DFT results

Compound & Symmetry & Theory & Result \\
\hline
Zr4PtZn & C2/m & GGA-PBE & N(E) within ~0.2 eV of E_F 0.698 states/eV per atom \\
TiVSi2 & Pmmm & SCAN & N(E) within ~0.2 eV of E_F 0.649 states/eV per atom; mean Fermi speed 4.097 10⁵ m/s \\